ordered ZnS<sub>0.25</sub>Se<sub>0.75</sub> (space group P3m1), at 1.5 GPa by HSE06 -> change in volume -2.189 %
SrY<sub>2</sub>F<sub>8</sub> (space group C2/m) by optB86b-vdW -> calculated band gap 7.15 eV
CdLu<sub>3</sub>N (space group Pm-3m) by HSE06 -> calculated band gap 0.00 eV
ordered Cd<sub>3</sub>BeSe<sub>2.5</sub>Te<sub>1.5</sub> (space group P3m1) by r2SCAN -> volume 28.1 Å³ per atom
BaSrZnN<sub>2</sub> (space group I4mm) by PBEsol -> volume 20.3 Å³ per atom
MoIrAl (space group Imma) by PBEsol -> volume 14.5 Å³ per atom
MgScSe<sub>2</sub> (space group R-3m) by PET-OMat-S (machine-learned potential) -> lowest optical phonon at the zone centre (negative if imaginary) 125.3 cm⁻¹
CsLuS2 (space group R-3m) by SevenNet-0+D3(BJ) (machine-learned potential) -> volume 27.2 Å³ per atom
InAgCu<sub>2</sub>Sn<sub>8</sub> (space group I4/mmm) by MACE-MPA-0 (machine-learned potential) -> elastic constant C44 1.29 GPa, Poisson's ratio (Hill average) 0.452
SnGe<sub>7</sub>Si<sub>4</sub> (space group P3m1) by GFN1-xTB (tight binding) (remark: without LO-TO splitting) -> highest zone-center phonon 369 cm⁻¹
ordered Mg<sub>0.5</sub>Cd<sub>0.5</sub>B<sub>2</sub>C<sub>2</sub> (space group P2/m) by r2SCAN -> mean distance from Mg to its 12 nearest neighbours 2.398 Å, mean distance from Cd to its 12 nearest neighbours 2.612 Å
Sr<sub>2</sub>AgSn (space group C2) by r2SCAN -> density of states within about 0.4 eV of the Fermi level 0.678 states/eV per atom, highest zone-centre vibration of the computed cell 138.6 cm⁻¹
Mo<sub>2</sub>Pd<sub>5</sub>Ir (space group Amm2), strained +3.38% in shear between [100] and [001] by LDA (VWN) -> density of states within about 0.2 eV of the Fermi level 0.799 states/eV per atom
Mg<sub>6</sub>ZnO<sub>7</sub> (space group I4/mmm) by PBEsol -> hole mass (harmonic mean over directions) 0.825 m_e, shear modulus (Hill average) 117.4 GPa, Young's modulus (Hill average) 284.6 GPa, elastic constant C11 332.2 GPa, elastic constant C12 59.84 GPa
BiSbO<sub>3</sub> (space group Pna2<sub>1</sub>), uniaxially strained by -1.5% along [100] by PBE0-1/3 -> calculated smallest direct gap 4.712 eV
VSn (space group R-3m) by LDA -> volume 17.1 Å³ per atom